* monoclinic hafnium(IV) oxide (space group No. 14), technetium atom occupying a hafnium lattice site, spin-polarized, total moment 1 μB at charge state +2 and 2 μB at charge state +1: r²SCAN (remark: the host also self-traps holes; such barriers missed their lab check, and real ones can be far lower) ΔE_b for hole capture, q = +1 (classical, from potential energy curves along the configuration coordinate) 0.02 eV, E_b (Marcus), hole capture, q = +1 0.02 eV